Computed values

We ran HSE06@PBE on MgCN₂ in No. 166 (-1.2% biaxial strain in the (0001) plane) and found that its theoretical band gap is 4.97 eV.

When K₄ICl₃ in No. 221 is calculated with DFT (PBEsol), the birefringence (extraordinary less ordinary index) is 0.000.